Simulation summary

Formula & System & Theory & Remark & Energy of the crystal that it was cut from relative to the bulk α (corundum, R-3c) phase [meV per cation] \\
\hline
substrate-free film with 2 layers of cations cut parallel to (-201) from a theta-phase Al2O3 crystal (C2/m) & orientation given in the axes of a 11.8 × 2.9 × 5.6 Å cell, both faces clean & r²SCAN+rVV10 & not checked against measurements & 76.9 \\